Calculated properties

Crystal & Symmetry & Case & Method & Remark & Result \\
\hline
product complex of the gas-phase reaction RuCp2 + Si(OH)(NH2)3 → Ru(OSi(NH2)3)Cp + CpH & - & singlet; second reactant: a molecular model of a silanol on nitride; surface modeled: silicon nitride & ωB97M-V//ωB97X-D3(BJ) & not checked against measurements & enthalpy at 298 K relative to the separated reactants 123.2 kJ/mol \\
copper & Fm-3m & substitutional Ru-F pair (both on Cu sites), separated by 2.26 Å, their lattice sites by 2.53 Å, 2 host atoms adjacent to both, 108-site supercell & RPBE on rescaled r²SCAN geometries & the same calculation in r2SCAN missed its lab check on indium's pairs in Cu and Ag & binding energy (positive if they attract) -0.210 eV \\